DFT results

Compound & Symmetry & Method & Formation enthalpy [eV per atom] \\
\hline
Ag$_2$HgGeTe$_2$Se$_2$ & C2 & HSE06+D3 & -0.2 \\
Rb$_2$Pt(CN)$_4$ & Imma & r²SCAN+rVV10 & -0.3 \\
1T-CrSe$_2$ & - & r²SCAN & -0.6 \\
M-type LuTaO$_4$ & - & HSE06 & -3.3 \\